DFT results

When NaAlS2 [R-3m] is calculated with PBEsol, at 300 K with vibrations, the atomic volume at room temperature with phonon contributions (PBEsol) is 18.07 Å³/atom.
We ran r²SCAN on monoclinic Y₂Sc₅Cl₁₀ [Cm] and found that its magnetic moment is 0.02 μB per atom.